DFT results

crystal & system & functional & remark & nearest-neighbour distance dNN of Zn (neighbour: O), charge +2 [Å] & distance of the Zn atom from the lattice site, charge +2 [Å] & nearest-neighbour distance dNN of Zn (neighbour: O), charge +1 [Å] & distance of the Zn atom from the lattice site, charge +1 [Å] & nearest-neighbour distance dNN of Zn (neighbour: O), charge 0 [Å] & distance of the Zn atom from the lattice site, charge 0 [Å] \\
\hline
baddeleyite (ZrO₂) & Zn substitutional on Zr (Zn_Zr) & HSE06 hybrid DFT & this charge state isn't settled & 1.96 & 0.81 & 2.01 & 0.54 & 2.00 & 0.31 \\